DFT results

InGaZnO₄ in a low-density amorphous state at 4.75 g/cm³, O atom (bonded to 2 In, 1 Ga and 1 Zn at 1.94 to 2.27 Å), sample 7, generated by quenching, no defect introduced by HSE06 on r2SCAN geometries (remark: such values missed their lab check; a learned potential made the glass; the sign means little, as η is near 1) → oxygen-17 quadrupolar coupling C_Q 2.54 MHz